Task: estimate the CCSD(T)//ωB97X-D3(BJ) result for the gas-phase DEA channel SnCl(NH2) + e⁻ → SnCl⁻ + NH2 (remark: not checked against measurements).
Answer: thermochemical threshold energy at 0 K 1.91 eV

Task: estimate the r2SCAN-D4//ωB97X-D3(BJ) result for the gas-phase ion-pair formation e⁻ + EtCpH → C6H7⁺ (SMILES [CH2]C1=CC=CC1) + CH3⁻ + e⁻ (parent molecule: 1-ethylcyclopentadiene) (remark: not checked against measurements).
Answer: thermochemical threshold energy at 0 K 9.67 eV

Task: estimate the ωB97M-V//ωB97X-D3(BJ) result for the gas-phase DEA channel Ir(NH2)3 + e⁻ → Ir(NH2)2⁻ + NH2 (remark: not checked against measurements).
Answer: thermochemical threshold energy at 0 K 2.24 eV

Q: What does PBE0-D3(BJ)//ωB97X-D3(BJ) give for the gas-phase reaction e + COCl2 → CCl2 + O⁺ + 2e (remark: not checked against measurements)?
A: The thermochemical threshold energy at 0 K is 21.07 eV.

Q: What does ωB97M-V//ωB97X-D3(BJ) give for the reaction CF3I(g) + e⁻ → CF2I⁺(g) + F(g) + 2e⁻?
A: The thermochemical threshold energy at 0 K is 13.19 eV.

Task: estimate the ωB97M-V//ωB97X-D3(BJ) result for the gas-phase dissociative ionization e⁻ + Al(CH2Ph)Cl2 → AlCl2⁺ + CH2Ph + 2 e⁻ (remark: not checked against measurements).
Answer: thermochemical threshold energy at 0 K 10.83 eV

Q: What does ωB97M-V//ωB97X-D3(BJ) give for the F⁻ + WHF2⁺ ion-pair channel of gas-phase WHF3 under electron impact (remark: not checked against measurements)?
A: The thermochemical threshold energy at 0 K is 10.47 eV.

Task: estimate the ωB97M-V//ωB97X-D3(BJ) result for the gas-phase ion-pair formation e⁻ + Zr(OMe)4(NH3) → Zr(OMe)3(NH3)⁺ + OCH3⁻ + e⁻ (remark: not checked against measurements).
Answer: thermochemical threshold energy at 0 K 7.64 eV

Task: estimate the PBE0-D3(BJ)//ωB97X-D3(BJ) result for the gas-phase dissociative electron attachment e⁻ + RuO2 → RuO⁻ + O (remark: not checked against measurements).
Answer: thermochemical threshold energy at 0 K 3.78 eV

Q: What does r2SCAN-D4//ωB97X-D3(BJ) give for the reaction BrCN(g) + e⁻ → CBr⁺(g) + N(g) + 2e⁻ (parent molecule: cyanogen bromide)?
A: The thermochemical threshold energy at 0 K is 16.75 eV.

Task: estimate the PBE0-D3(BJ)//ωB97X-D3(BJ) result for the gas-phase dissociative ionization e⁻ + Hf(OMe)4(OH2) → Hf(OMe)3(OH2) + OCH3⁺ (rearranged) + 2 e⁻ (remark: not checked against measurements).
Answer: thermochemical threshold energy at 0 K 12.29 eV

Task: estimate the ωB97M-V//ωB97X-D3(BJ) result for the gas-phase ion-pair formation e⁻ + Et2S → CH3CHSCH2CH3⁺ + H⁻ + e⁻ (parent molecule: diethyl sulfide) (remark: not checked against measurements).
Answer: thermochemical threshold energy at 0 K 9.42 eV

Q: What does B2GP-PLYP-D3(BJ)//ωB97X-D3(BJ) give for the gas-phase dissociative electron attachment e⁻ + SnCl2(NEtMe) → SnCl2 + NEtMe⁻ (remark: not checked against measurements)?
A: The thermochemical threshold energy at 0 K is 0.49 eV.

Task: estimate the CCSD(T)//ωB97X-D3(BJ) result for the gas-phase dissociative ionization e⁻ + InMe3(OH2) → InMe3 + H2O⁺ + 2 e⁻ (remark: not checked against measurements).
Answer: thermochemical threshold energy at 0 K 12.94 eV

Task: estimate the r2SCAN-D4//ωB97X-D3(BJ) result for the gas-phase ion-pair formation e⁻ + InCl2(dmae) → InCl2⁻ + dmae⁺ (rearranged) + e⁻ (dmae: 2-dimethylaminoethoxo) (remark: not checked against measurements).
Answer: thermochemical threshold energy at 0 K 5.61 eV

Q: What does PBE0-D3(BJ)//ωB97X-D3(BJ) give for the reaction Ge2H6(g) + e⁻ → GeH2(GeH3)⁺(g) + H(g) + 2e⁻ (remark: not checked against measurements)?
A: The thermochemical threshold energy at 0 K is 10.82 eV.

Task: estimate the B2GP-PLYP-D3(BJ)//ωB97X-D3(BJ) result for the gas-phase dissociative electron attachment e⁻ + Sn(tBu)(NMe2)2 → Sn(NMe2)2 + tBu⁻ (remark: not checked against measurements).
Answer: thermochemical threshold energy at 0 K 0.68 eV

Task: estimate the PBE0-D3(BJ)//ωB97X-D3(BJ) result for the gas-phase dissociative electron attachment e⁻ + MeN=CH2 → CH3NCH⁻ + H (parent molecule: N-methylmethanimine) (remark: not checked against measurements).
Answer: thermochemical threshold energy at 0 K 3.57 eV

Task: estimate the r2SCAN-D4//ωB97X-D3(BJ) result for the gas-phase dissociative electron attachment e⁻ + GeH2(iBu) → GeH(iBu) + H⁻ (remark: not checked against measurements).
Answer: thermochemical threshold energy at 0 K 1.85 eV

Q: What does r2SCAN-D4//ωB97X-D3(BJ) give for the gas-phase dissociative ionization e⁻ + GaMe3(AsH3) → GaMe3⁺ + AsH3 + 2 e⁻ (remark: not checked against measurements)?
A: The thermochemical threshold energy at 0 K is 8.60 eV.

Task: estimate the B2GP-PLYP-D3(BJ)//ωB97X-D3(BJ) result for the gas-phase ion-pair formation e⁻ + BH(NEt2) → B(NEt2)⁺ + H⁻ + e⁻ (remark: not checked against measurements).
Answer: thermochemical threshold energy at 0 K 10.36 eV

Q: What does ωB97M-V//ωB97X-D3(BJ) give for the gas-phase dissociative ionization e⁻ + Rh(MeCp)(C2H4)2 → Rh(MeCp)(C2H4) + C2H4⁺ + 2 e⁻ (remark: not checked against measurements)?
A: The thermochemical threshold energy at 0 K is 11.79 eV.

Q: What does ωB97M-V//ωB97X-D3(BJ) give for the gas-phase ion-pair formation e⁻ + Si(GeH3)(OMe)3 → Si(OMe)3⁺ + GeH3⁻ + e⁻ (remark: not checked against measurements)?
A: The thermochemical threshold energy at 0 K is 7.65 eV.

Task: estimate the ωB97M-V//ωB97X-D3(BJ) result for the gas-phase dissociative electron attachment e⁻ + Ni(EtCp)F → NiF + EtCp⁻ (remark: not checked against measurements).
Answer: thermochemical threshold energy at 0 K 1.84 eV

Q: What does B2GP-PLYP-D3(BJ)//ωB97X-D3(BJ) give for the gas-phase ion-pair formation e⁻ + MoSCl4 → MoCl4⁺ + S⁻ + e⁻ (remark: not checked against measurements)?
A: The thermochemical threshold energy at 0 K is 10.00 eV.

Q: What does r2SCAN-D4//ωB97X-D3(BJ) give for F atom elimination from SnF(NH2)3 upon gas-phase electron capture to leave the Sn(NH2)3⁻ anion (remark: not checked against measurements)?
A: The thermochemical threshold energy at 0 K is 3.02 eV.

Task: estimate the CCSD(T)//ωB97X-D3(BJ) result for the gas-phase dissociative ionization e⁻ + InMe2(O2CH) → InMe(O2CH)⁺ + CH3 + 2 e⁻ (remark: not checked against measurements).
Answer: thermochemical threshold energy at 0 K 9.56 eV

Q: What does ωB97M-V//ωB97X-D3(BJ) give for Cl atom elimination from WCl2(OH) upon gas-phase electron capture to leave the WCl(OH)⁻ anion (remark: not checked against measurements)?
A: The thermochemical threshold energy at 0 K is 2.99 eV.

Task: estimate the B2GP-PLYP-D3(BJ)//ωB97X-D3(BJ) result for H atom elimination from AlH(OH)2 upon gas-phase electron capture to leave the Al(OH)2⁻ anion (remark: not checked against measurements).
Answer: thermochemical threshold energy at 0 K 2.25 eV

Task: estimate the r2SCAN-D4//ωB97X-D3(BJ) result for F atom elimination from SnF4 upon gas-phase electron capture to leave the SnF3⁻ anion (remark: not checked against measurements).
Answer: thermochemical threshold energy at 0 K 0.49 eV

Q: What does PBE0-D3(BJ)//ωB97X-D3(BJ) give for the gas-phase dissociative ionization e⁻ + Si(OH)2(OEt)2 → Si(OH)2(OEt) + OEt⁺ (rearranged) + 2 e⁻ (remark: not checked against measurements)?
A: The thermochemical threshold energy at 0 K is 11.38 eV.

Task: estimate the PBE0-D3(BJ)//ωB97X-D3(BJ) result for the gas-phase dissociative ionization e⁻ + RuH2(CO) → RuH(CO) + H⁺ + 2 e⁻ (remark: not checked against measurements).
Answer: thermochemical threshold energy at 0 K 16.42 eV